amorphous In-Zn oxide (In:Zn = 2:1), O atom (bonded to 4 In; 3.20 Å from the defect) at an O vacancy holding one H (charge +1; as H on metal; the missing O was bonded to 2 In and 1 Zn; nearest metals Zn at 1.8 Å, In at 2.1 Å, In at 2.6 Å, In at 3.7 Å and Zn at 3.8 Å) / DFT-r2SCAN (remark: such values missed their lab check; a learned potential made the glass; includes a lasting rearrangement of the glass) / ¹⁷O quadrupole coupling constant (C_Q): 1.75 MHz / EFG asymmetry parameter η: 0.47
reaction Ti(NH3)CpCl* → Ti(HCl)(NH2)(Cp)* on N/Ti-terminated TiN(100) / harmonic transition-state theory on r2SCAN+rVV10//rev-vdW-DF2 (remark: the same calculation in rev-vdW-DF2 missed its lab check on barriers; the path's real top is probably higher; probably too high; only an estimate, as no saddle converged) / log10(kf/s⁻¹) at 200 °C: -19.9 / log10(kf/s⁻¹) at 300 °C: -14.2 / log10(kf/s⁻¹) at 400 °C: -10.2